When a Σ17(223) grain boundary in Cu is calculated with DFT (r2SCAN), the grain boundary energy per unit area is 0.72 J m-2, the excess volume per unit area is 0.190 Å and the area-specific resistance (ASR) is 0.1752 fΩ m².